crystal, symmetry, method, volume [Å³/atom]
thallium indium iodide Tl4InI5, "Immm, no. 71", PBEsol, 40.5
intermetallic YAg2Al2, "Fmmm, no. 69", r2SCAN, 20.0
Al3GaSn4Te4, Pm, rVV10, 33.8
AtI3N4Zr4, "Fmm2, no. 42", HSE06+D3, 24.9